{"formula": "free-standing Hf0.5Zr0.5O2 slab (parent phase: polar orthorhombic Pca21, orientation: (011), cation layers: 12)", "case": "polar direction c, Hf/Zr/Hf/Zr plane sequence, 1×2 slab cell, O²⁻ addition (positive face) and removal (negative face), 1 of each per 75 Å² cell", "xc": "r2SCAN+rVV10", "remark": "not checked against measurements", "tensile surface stress along the 5.25 Å in-plane lattice vector (compression negative) [N/m]": -0.44, "surface stress f⊥ (perpendicular to the 5.25 Å cell edge, positive for tension) [N/m]": 5.38, "shear surface stress abs(f12) (axis 1 along the 5.25 Å lattice vector) [N/m]": 0.26}